Simulation summary

According to PBEsol on HSE06 geometries, interstitial O (charge -2; 0.3 Å into the amorphous SiO2 from the interface; nearest its centre are O at 0.0 Å, Si at 1.6 Å and Hf at 2.1 Å) in a stack of amorphous HfO2 on amorphous SiO2 (remark: atoms' shifts narrowly missed their lab check; one small model of the interface; includes a wider rearrangement of the stack; atoms move off their sites) has an initial-state Si 2p binding energy shift due to the defect, for a single atom 1.6 Å from the defect centre of -0.45 eV, an initial-state Hf 4f binding energy shift due to the defect, for a single atom 2.1 Å from the defect centre of -0.61 eV, an initial-state Hf 4f binding energy shift due to the defect, for a single atom 2.3 Å from the defect centre of -0.14 eV, a defect-induced O 1s XPS binding energy shift in the initial-state approximation for the one atom of the lower-valued of 2 types located 2.4 Å from the center of the defect of -0.47 eV, a change in O 1s binding energy on introducing the defect (initial-state model, single atom, higher in value of 2 kinds of site 2.4 Å from the defect centre) of -0.32 eV and an initial-state O 1s binding energy shift due to the defect, for a single atom 2.6 Å from the defect centre of -0.35 eV.
According to PBEsol on HSE06 geometries, an N vacancy with added 2 F (charge +1; 0.2 Å into the Si from the interface; nearest its centre are F at 1.2 Å, F at 1.3 Å and Si at 2.3 Å) in a stack of (001)Si/Si3N4 structure (remark: atoms' shifts narrowly missed their lab check; one small model of the interface) has an initial-state Si 2p binding energy shift due to the defect, for a single atom 3.3 Å from the defect centre of 0.60 eV, an initial-state Si 2p binding energy shift due to the defect, for a single atom 3.4 Å from the defect centre of 0.35 eV, an initial-state Si 2p binding energy shift due to the defect, for a single atom 3.5 Å from the defect centre of 0.32 eV, an initial-state Si 2p binding energy shift due to the defect, for a single atom 3.7 Å from the defect centre of 0.49 eV, an initial-state N 1s binding energy shift due to the defect, for a single atom 3.7 Å from the defect centre of 0.32 eV and an initial-state Si 2p binding energy shift due to the defect, for a single atom 3.8 Å from the defect centre of 0.41 eV.
At the PBEsol on HSE06 geometries level, interstitial O (charge 0; 3.5 Å into the Si from the Si/SiO2 interface at the channel's upper face; nearest its centre are O at 0.0 Å, Si at 1.6 Å and Si at 1.6 Å) in a stack of (001) silicon with HfO2 over an interlayer of SiO2 (remark: atoms' shifts narrowly missed their lab check; one small model of the interface) shows an initial-state contribution to the defect-induced Si 2p binding-energy shift ΔEB, averaged over 2 atoms at a distance of 1.6 Å from the defect center of 0.20 eV, a defect-induced Si 2p XPS binding energy shift in the initial-state approximation for the one atom of the lower-valued of 2 types located 3.0 Å from the center of the defect of -0.23 eV, a change in Si 2p binding energy on introducing the defect (initial-state model, single atom, higher in value of 2 kinds of site 3.0 Å from the defect centre) of -0.11 eV, an initial-state Si 2p binding energy shift due to the defect, for a single atom 3.1 Å from the defect centre of -0.14 eV, an initial-state contribution to the defect-induced Si 2p binding-energy shift ΔEB, averaged over 2 atoms at a distance of 3.2 Å from the defect center of -0.16 eV and an initial-state Si 2p binding energy shift due to the defect, for a single atom 3.3 Å from the defect centre of -0.15 eV.
At the PBEsol on HSE06 geometries level, a C vacancy (charge +2; 3.7 Å into the 4H-SiC from the interface; nearest its centre are Si at 2.0 Å, Si at 2.0 Å and Si at 2.0 Å) in a stack of SiO2 on (1-100)-oriented SiC (4H polytype) (remark: atoms' shifts narrowly missed their lab check; one small model of the interface) shows a defect-induced ΔEB(Si 2p) (initial state, averaged over 2 atoms 2.0 Å from the defect center, lower of 2 distinct values there) of 1.40 eV, a change in Si 2p binding energy on introducing the defect (initial-state model, single atom, higher in value of 2 kinds of site 2.0 Å from the defect centre) of 1.49 eV, an initial-state Si 2p binding energy shift due to the defect, for a single atom 2.1 Å from the defect centre of 1.58 eV, an initial-state C 1s binding energy shift due to the defect, for a single atom 3.0 Å from the defect centre of 1.13 eV, a defect-caused initial-state shift of the C 1s binding energy averaged over the 3 atoms 3.1 Å from the defect's center that form the 3rd highest-valued of 3 sorts there of 1.03 eV and an initial-state C 1s CLS due to the defect, average of 6 atoms at r = 3.1 Å from the defect center, the 2nd highest of 3 sets at that distance of 1.09 eV.
According to PBEsol on HSE06 geometries, a Si vacancy (charge -2; 2.0 Å into the Si from the interface; nearest its centre are Si at 1.0 Å, Si at 2.1 Å and Si at 2.1 Å) in a stack of Si0.5Ge0.5 biaxially strained to match the underlying Si(001) substrate (remark: atoms' shifts narrowly missed their lab check; one small model of the interface) has an initial-state Si 2p binding energy shift due to the defect, for a single atom 3.5 Å from the defect centre of -0.55 eV, an initial-state Si 2p binding energy shift due to the defect, for a single atom 3.6 Å from the defect centre of -0.25 eV, an initial-state contribution to the defect-induced Si 2p binding-energy shift ΔEB, averaged over 2 atoms at a distance of 3.7 Å from the defect center of -0.27 eV, an initial-state Si 2p binding energy shift due to the defect, for a single atom 3.8 Å from the defect centre of -0.47 eV, an initial-state contribution to the defect-induced Si 2p binding-energy shift ΔEB, averaged over 5 atoms at a distance of 3.9 Å from the defect center of -0.52 eV and an initial-state Si 2p binding energy shift due to the defect, for a single atom 4.4 Å from the defect centre of -0.36 eV.
According to PBEsol on HSE06 geometries, a Si dangling bond (backed by two Si and one Ge) with added F (charge 0; 0.2 Å into the amorphous SiO2 from the Si0.5Ge0.5/SiO2 interface at the channel's upper face; nearest its centre are F at 0.8 Å, Si at 0.8 Å and Si at 2.8 Å) in a stack of HfO2/SiO2/Si0.5Ge0.5(001) (channel strained to Si) (remark: atoms' shifts narrowly missed their lab check; one small model of the interface; the alloy is an ordered stand-in) has an initial-state Si 2p binding energy shift due to the defect, for a single atom 0.8 Å from the defect centre of 0.80 eV, an initial-state contribution to the defect-induced Si 2p binding-energy shift ΔEB, averaged over 2 atoms at a distance of 2.8 Å from the defect center of -0.03 eV, an initial-state Ge 2p binding energy shift due to the defect, for a single atom 2.8 Å from the defect centre of -0.01 eV, an initial-state O 1s binding energy shift due to the defect, for a single atom 3.4 Å from the defect centre of 0.01 eV, an initial-state Si 2p binding energy shift due to the defect, for a single atom 3.8 Å from the defect centre of 0.03 eV and an initial-state O 1s binding energy shift due to the defect, for a single atom 3.9 Å from the defect centre of -0.02 eV.
At the PBEsol on HSE06 geometries level, interstitial H (charge +1; 0.4 Å into the amorphous SiO2 from the interface; nearest its centre are H at 0.0 Å, Si at 1.5 Å and O at 2.4 Å) in a stack of SiO2/Si0.5Ge0.5(001) strained to Si (remark: atoms' shifts narrowly missed their lab check; one small model of the interface; the alloy is an ordered stand-in; includes a wider rearrangement of the stack) shows an initial-state Si 2p binding energy shift due to the defect, for a single atom 1.5 Å from the defect centre of 0.60 eV, an initial-state O 1s binding energy shift due to the defect, for a single atom 2.4 Å from the defect centre of 0.67 eV, an initial-state O 1s binding energy shift due to the defect, for a single atom 2.5 Å from the defect centre of 0.56 eV, an initial-state O 1s binding energy shift due to the defect, for a single atom 2.6 Å from the defect centre of 2.39 eV, an initial-state O 1s binding energy shift due to the defect, for a single atom 2.7 Å from the defect centre of 0.41 eV and an initial-state O 1s binding energy shift due to the defect, for a single atom 2.9 Å from the defect centre of 0.35 eV.